First-principles data

HSEsol, of the electrons alone, at long wavelengths predicts that Tl2Hg4AlBr3Cl6 in P-1 has a birefringence of 0.366 and a refractive index of 1.903. r2SCANh, of the electrons alone, at long wavelengths predicts that KHI2 in Pmn2_1 has a birefringence of 0.274 and a refractive index of 1.693. r2SCAN, of the electrons alone, at long wavelengths predicts that LiVO3 in R3c has a birefringence of 0.289 and a refractive index of 2.333. r2SCAN, of the electrons alone, at long wavelengths gives lead indium sulfide (Pb2In2S5) in C2/m a birefringence of 0.281 and a refractive index of 2.969. r2SCAN, of the electrons alone, at long wavelengths gives Li4LuSc3C2O4 in R3m a birefringence of 1.186 and a refractive index of 3.038. r2SCAN, of the electrons alone, at long wavelengths predicts that K2NaPO4 in Pnma has a birefringence of 0.013 and a refractive index of 1.524. r2SCAN+U, of the electrons alone, at long wavelengths predicts that brannerite-type ZnV2O6 has a birefringence of 0.267 and a refractive index of 2.307. r2SCANh, of the electrons alone, at long wavelengths gives lithium magnesium niobium oxide (LiMgNbO4) in Imma a birefringence of 0.361 and a refractive index of 1.886. r2SCAN, of the electrons alone, at long wavelengths predicts that TiGeO4 in P2_1/c has a birefringence of 0.162 and a refractive index of 2.358. r2SCANh, of the electrons alone, at long wavelengths predicts that barium strontium titanium oxide (BaSr7Ti8O24) in Pm-3m has a birefringence of 0.000 and a refractive index of 2.298. HSEsol, of the electrons alone, at long wavelengths gives Mg2TaCu3As4 in P-42m a birefringence of 0.172 and a refractive index of 2.999. r2SCAN+U, of the electrons alone, at long wavelengths predicts that vanadium tungsten oxide (V2W2O11) in C2/m has a birefringence of 0.456 and a refractive index of 2.319. HSE06, of the electrons alone, at long wavelengths predicts that Sb4B2O9 in Pmmn has a birefringence of 0.185 and a refractive index of 1.642. HSE06, of the electrons alone, at long wavelengths gives InTaO2F2 in P4/mmm a birefringence of 0.295 and a refractive index of 1.968. r2SCANh, of the electrons alone, at long wavelengths gives NbSb3O7 in P-1 a birefringence of 0.171 and a refractive index of 2.281. HSE06, of the electrons alone, at long wavelengths predicts that Pb4Zr3TiO12 in Pm has a birefringence of 0.062 and a refractive index of 2.289.